Crystal  Space group  System  Functional  Volume [Å³ per atom]
ordered InP0.4As0.6  Imm2, no. 44  (010) in-plane biaxial strain of +1.5%  DFT-LDA  27.0
ordered Ga0.5Al0.5Bi  P3m1, no. 156  -  PET-OMat-S (machine-learned potential)  33.8